First-principles data

Task: estimate the GGA-PBEsol result for Nb₂Mn₃Pt [P6₃/mmc].
Answer: elastic constant C33 413.0 GPa, elastic constant C44 104.3 GPa, Poisson's ratio (Hill average) 0.315, longitudinal speed of sound in a polycrystal 6.139 km/s, transverse speed of sound in a polycrystal 3.191 km/s and elastic Debye temperature 446.6 K

Q: What does SCAN give for Ni3Cd [I4/mmm] (on the lattice of Ni3Ga)?
A: The density of states within about 0.2 eV of the Fermi level is 0.927 states/eV per atom, the mean Fermi velocity is 2.486 10⁵ m/s, the spin polarisation near the Fermi level is -68.45 % and the largest spin moment on one atom is 0.606 μB.